1. VMo (No. 221): DFT (PBEsol) elastic constant C44 53.95 GPa, Poisson's ratio (Voigt–Reuss–Hill average) 0.358, longitudinal sound velocity v_l (polycrystalline) 6.299 km s⁻¹, aggregate shear-wave velocity V_S 2.964 km s⁻¹, Debye temperature from elastic constants 412.1 K
2. Cu₂CdSiS₄ (No. 121): PET-MAD-S 1.6 (machine-learned potential) elastic constant C44 37.36 GPa, Poisson's ratio (Voigt–Reuss–Hill average) 0.341, longitudinal sound velocity v_l (polycrystalline) 5.083 km s⁻¹, aggregate shear-wave velocity V_S 2.498 km s⁻¹, Debye temperature from elastic constants 312.5 K
3. Nb₄AlC₂P (No. 187): SevenNet-0 (machine-learned potential) elastic constant C44 69.62 GPa, Poisson's ratio (Voigt–Reuss–Hill average) 0.334, longitudinal sound velocity v_l (polycrystalline) 6.161 km s⁻¹, aggregate shear-wave velocity V_S 3.074 km s⁻¹, Debye temperature from elastic constants 422.6 K
4. Y₂Sb (No. 139): SevenNet-0 (machine-learned potential) elastic constant C44 18.30 GPa, Poisson's ratio (Voigt–Reuss–Hill average) 0.345, longitudinal sound velocity v_l (polycrystalline) 3.886 km s⁻¹, aggregate shear-wave velocity V_S 1.889 km s⁻¹, Debye temperature from elastic constants 207.0 K
5. TiMoAlC (No. 186): PET-OMAD-S (machine-learned potential) elastic constant C44 130.5 GPa, Poisson's ratio (Voigt–Reuss–Hill average) 0.216, longitudinal sound velocity v_l (polycrystalline) 7.320 km s⁻¹, aggregate shear-wave velocity V_S 4.404 km s⁻¹, Debye temperature from elastic constants 614.4 K
6. CsBiSSe (No. 160): DFT (PBEsol) elastic constant C44 24.29 GPa, Poisson's ratio (Voigt–Reuss–Hill average) 0.268, longitudinal sound velocity v_l (polycrystalline) 3.296 km s⁻¹, aggregate shear-wave velocity V_S 1.854 km s⁻¹, Debye temperature from elastic constants 194.9 K
7. Ru₃CuAl₂ (No. 164): SevenNet-0 (machine-learned potential) elastic constant C44 46.29 GPa, Poisson's ratio (Voigt–Reuss–Hill average) 0.373, longitudinal sound velocity v_l (polycrystalline) 5.478 km s⁻¹, aggregate shear-wave velocity V_S 2.462 km s⁻¹, Debye temperature from elastic constants 346.0 K
8. La₂PbI₂ (No. 164): SevenNet-l3i5+D3(BJ) (machine-learned potential) elastic constant C44 10.91 GPa, Poisson's ratio (Voigt–Reuss–Hill average) 0.403
9. Sc₆BiO₁₂ (No. 148): MACE-MPA-0 (machine-learned potential) elastic constant C44 69.21 GPa, Poisson's ratio (Voigt–Reuss–Hill average) 0.302, longitudinal sound velocity v_l (polycrystalline) 6.903 km s⁻¹, aggregate shear-wave velocity V_S 3.677 km s⁻¹, Debye temperature from elastic constants 530.6 K
10. CaPt₂Au₄ (No. 139): MACE-MPA-0 (machine-learned potential) elastic constant C44 19.59 GPa, Γ-point frequency of the computational cell's topmost phonon branch 164.6 1/cm, Poisson's ratio (Voigt–Reuss–Hill average) 0.392, longitudinal sound velocity v_l (polycrystalline) 3.184 km s⁻¹, aggregate shear-wave velocity V_S 1.342 km s⁻¹, Debye temperature from elastic constants 168.9 K
11. CaSn2Bi2 (R-3m): PET-OMat-S (machine-learned potential) elastic constant C44 23.76 GPa, Poisson's ratio (Voigt–Reuss–Hill average) 0.264, longitudinal sound velocity v_l (polycrystalline) 2.908 km s⁻¹, aggregate shear-wave velocity V_S 1.648 km s⁻¹, Debye temperature from elastic constants 169.4 K
12. BeAg₂Cl₄ (No. 121): PET-OMAD-S (machine-learned potential) elastic constant C44 4.70 GPa, Γ-point frequency of the computational cell's topmost phonon branch 539.5 1/cm, Poisson's ratio (Voigt–Reuss–Hill average) 0.426, longitudinal sound velocity v_l (polycrystalline) 2.609 km s⁻¹, aggregate shear-wave velocity V_S 0.937 km s⁻¹, Debye temperature from elastic constants 108.8 K
13. CdZn₂STe₂ (No. 119): PET-OMAD-S (machine-learned potential) elastic constant C44 21.75 GPa, Poisson's ratio (Voigt–Reuss–Hill average) 0.337, longitudinal sound velocity v_l (polycrystalline) 3.760 km s⁻¹, aggregate shear-wave velocity V_S 1.863 km s⁻¹, Debye temperature from elastic constants 208.3 K
14. half-Heusler TiIrAs: DFT (PBEsol) elastic constant C44 81.65 GPa, Poisson's ratio (Voigt–Reuss–Hill average) 0.341, longitudinal sound velocity v_l (polycrystalline) 5.163 km s⁻¹, aggregate shear-wave velocity V_S 2.536 km s⁻¹, Debye temperature from elastic constants 330.4 K
15. TaW₄Mo₄ (No. 139): EAM (force field) elastic constant C44 127.3 GPa, Poisson's ratio (Voigt–Reuss–Hill average) 0.298, longitudinal sound velocity v_l (polycrystalline) 5.445 km s⁻¹, aggregate shear-wave velocity V_S 2.921 km s⁻¹, Debye temperature from elastic constants 385.2 K
16. chalcopyrite silver aluminium telluride: PET-OMat-S (machine-learned potential) elastic constant C44 21.78 GPa, Poisson's ratio (Voigt–Reuss–Hill average) 0.330, longitudinal sound velocity v_l (polycrystalline) 3.521 km s⁻¹, aggregate shear-wave velocity V_S 1.774 km s⁻¹, Debye temperature from elastic constants 187.6 K
17. HfZrCSb (No. 164): MACE-MPA-0 (machine-learned potential) elastic constant C44 97.91 GPa, Poisson's ratio (Voigt–Reuss–Hill average) 0.294, longitudinal sound velocity v_l (polycrystalline) 5.335 km s⁻¹, aggregate shear-wave velocity V_S 2.884 km s⁻¹, Debye temperature from elastic constants 368.7 K
18. Ta₈W (No. 139): EAM (force field) elastic constant C44 89.99 GPa, Poisson's ratio (Voigt–Reuss–Hill average) 0.337, longitudinal sound velocity v_l (polycrystalline) 4.202 km s⁻¹, aggregate shear-wave velocity V_S 2.082 km s⁻¹, Debye temperature from elastic constants 266.9 K
19. Mg₂Pd (No. 140): PET-OMat-S (machine-learned potential) elastic constant C44 25.17 GPa, Poisson's ratio (Voigt–Reuss–Hill average) 0.310, longitudinal sound velocity v_l (polycrystalline) 4.539 km s⁻¹, aggregate shear-wave velocity V_S 2.381 km s⁻¹, Debye temperature from elastic constants 295.8 K
20. Na₂TiTeO₆ (No. 148): MACE-MPA-0 (machine-learned potential) elastic constant C44 9.17 GPa, Poisson's ratio (Voigt–Reuss–Hill average) 0.373, longitudinal sound velocity v_l (polycrystalline) 6.406 km s⁻¹, aggregate shear-wave velocity V_S 2.882 km s⁻¹, Debye temperature from elastic constants 429.3 K
21. CoPtCu (No. 99): EAM (force field) elastic constant C44 84.41 GPa, Poisson's ratio (Voigt–Reuss–Hill average) 0.366, longitudinal sound velocity v_l (polycrystalline) 4.168 km s⁻¹, aggregate shear-wave velocity V_S 1.915 km s⁻¹, Debye temperature from elastic constants 278.3 K
22. NbCu₂Zn₃ (No. 123): MACE-MPA-0 (machine-learned potential) (remark: doubtful: it relaxed to a cell whose proportions differ from the given one's by over 8%) elastic constant C44 101.8 GPa, Poisson's ratio (Voigt–Reuss–Hill average) 0.328, longitudinal sound velocity v_l (polycrystalline) 4.958 km s⁻¹, aggregate shear-wave velocity V_S 2.506 km s⁻¹, Debye temperature from elastic constants 346.8 K
23. Nb2Mn3Si (P63/mmc): PET-OMat-S (machine-learned potential) elastic constant C44 86.16 GPa, Γ-point frequency of the computational cell's topmost phonon branch 414.8 1/cm, Poisson's ratio (Voigt–Reuss–Hill average) 0.288, longitudinal sound velocity v_l (polycrystalline) 6.101 km s⁻¹, aggregate shear-wave velocity V_S 3.326 km s⁻¹, Debye temperature from elastic constants 465.1 K
24. Co₄FeNi₃ (No. 187): SevenNet-l3i5 (machine-learned potential) elastic constant C44 65.47 GPa, Γ-point frequency of the computational cell's topmost phonon branch 296.9 1/cm, alloy formation enthalpy from the P-6m2 parent compounds CoNi and CoFe 4.852 meV atom⁻¹, Poisson's ratio (Voigt–Reuss–Hill average) 0.326, longitudinal sound velocity v_l (polycrystalline) 5.672 km s⁻¹, aggregate shear-wave velocity V_S 2.881 km s⁻¹
25. ordered Sn₀.₅Ge₃.₅C (No. 119): r2SCAN meta-GGA elastic constant C44 63.63 GPa, Poisson's ratio (Voigt–Reuss–Hill average) 0.251, Vickers hardness (empirical model) 7.743 GPa, longitudinal sound velocity v_l (polycrystalline) 5.221 km s⁻¹, aggregate shear-wave velocity V_S 3.012 km s⁻¹, Debye temperature from elastic constants 372.3 K
26. TiPdZn₂ (No. 216): DFT (PBEsol) elastic constant C44 87.37 GPa, Poisson's ratio (Voigt–Reuss–Hill average) 0.385
27. Sc3In2Al3N8 (R3m): SevenNet-0 (machine-learned potential) elastic constant C44 101.5 GPa, Poisson's ratio (Voigt–Reuss–Hill average) 0.324
28. ZrCrB (No. 129): SevenNet-0 (machine-learned potential) elastic constant C44 49.61 GPa, Poisson's ratio (Voigt–Reuss–Hill average) 0.348
29. Ti₂FeCoSb₂ (No. 160): PET-OMat-S (machine-learned potential) elastic constant C44 64.88 GPa, Poisson's ratio (Voigt–Reuss–Hill average) 0.306, longitudinal sound velocity v_l (polycrystalline) 5.234 km s⁻¹, aggregate shear-wave velocity V_S 2.767 km s⁻¹, Debye temperature from elastic constants 356.2 K
30. K2TeI4 (I4/mmm): HSE06 hybrid DFT elastic constant C44 2.01 GPa, Poisson's ratio (Voigt–Reuss–Hill average) 0.297, longitudinal sound velocity v_l (polycrystalline) 1.871 km s⁻¹, aggregate shear-wave velocity V_S 1.005 km s⁻¹, Debye temperature from elastic constants 92.92 K
31. Sc₃Rh₄Cu (No. 166): PET-OMat-S (machine-learned potential) elastic constant C44 40.65 GPa, Poisson's ratio (Voigt–Reuss–Hill average) 0.348, longitudinal sound velocity v_l (polycrystalline) 5.010 km s⁻¹, aggregate shear-wave velocity V_S 2.418 km s⁻¹, Debye temperature from elastic constants 322.4 K
32. Ca4ZnAl (P4/mmm): MACE-MPA-0 (machine-learned potential) elastic constant C44 20.50 GPa, Poisson's ratio (Voigt–Reuss–Hill average) 0.205, longitudinal sound velocity v_l (polycrystalline) 4.539 km s⁻¹, aggregate shear-wave velocity V_S 2.764 km s⁻¹, Debye temperature from elastic constants 290.5 K